Simulation summary

[HISS] monoclinic YAgS2 (P2/m, #10), (100)-oriented surface, 19.4-Å-thick slab: computed bandgap = 3.50 eV
[r2SCAN] tetragonal Ca4GeP (P4/mmm, #123), cadmium substitutional on calcium, 1-in-16 replacement: cell parameter along the c axis = 6.966 Å, average bond length at the dopant site (4 nearest neighbors) = 3.014 Å, volume change per atom = -0.530 %